r²SCAN+D3(BJ) predicts that indium on the tungsten site in WTaS$_{2}$Se$_{2}$ [#156] (1 in every 4 substituted) has a substitution energy of 3.87 eV.
r²SCAN gives the (010) surface plane of InPdBa [#12] (7.1 Å thick film) a surface energy of 0.78 J/m2.
r²SCAN+SOC gives AlPt$_{5}$Mg$_{4}$ [#123] (remark: doubtful: it includes the strain energy of another functional's geometry) an E$_{f}$ of -0.92 eV per atom.
r²SCAN gives the (100) surface of YGa4 [Imma] (4.4 Å film) an electronic DOS in a window of about ±0.2 eV centered on the Fermi energy of 0.380 states/eV per atom.
HSE06+D3(BJ) predicts that BiSbSe$_{3}$ [#31] has a calculated largest eigenvalue gap in the neighborhood of the Fermi level of 1.248 eV and a calculated gap between the highest occupied and lowest unoccupied levels of 1.248 eV.
HSEsol gives the (10$\bar{1}$0) surface plane of In$_{3}$NiPd [#164] (7.7 Å thick film) a vacuum work function of 4.40 eV.
vdW-DF-cx predicts that a neutral Ca vacancy in Ca2Pt3Zn [R-3m] (24-atom cell, from the pure elements) (remark: doubtful: it includes the strain energy of another functional's geometry) has a defect formation energy of 2.92 eV.
r²SCAN predicts that the (010) surface of Tl5BiTe4 [C2/m] (9.0 Å film) has a surface energy of 0.23 J/m2.
MACE-MPA-0 (machine-learned potential) gives Sc$_{5}$Sb$_{3}$S [#193] a C$_{44}$ of 39.17 GPa and a Poisson's ratio (Voigt–Reuss–Hill average) of 0.285.
HSEsol predicts that tantalum on the niobium site in NiRu$_{2}$Nb [#123] (1 in every 8 substituted) has an electronic DOS in a window of about ±0.4 eV centered on the Fermi energy of 0.562 states/eV per atom.
r²SCAN predicts that phosphorus on the carbon site in Zr$_{4}$SiC$_{2}$ [#63] (1 in every 8 substituted) has a substitution energy of -0.59 eV.
SevenNet-0 (machine-learned potential) gives GaInZnMg$_{6}$ [#190] a bulk modulus K of 40 GPa.